First-principles data

Within r2SCAN meta-GGA, LiSr2Bi2O6 (P21) is found to have a formation energy per atom of -1.95 eV atom⁻¹.

Experiment gives ZnSiAs2 (I-42d) a formation enthalpy of -92.9 kJ/mol, or -0.241 eV/atom. Within r2SCAN meta-GGA, chalcopyrite ZnSiAs2 (I-42d) is found to have a formation energy per atom of -0.28 eV atom⁻¹.